- CdCaY₄Se₈ [F-43m, #216]: DFT-r2SCAN (remark: doubtful: it includes the strain energy of another functional's geometry) energy of mixing from Y2CaSe4 and Y2CdSe4 in the Fd-3m structure 2.461 meV/atom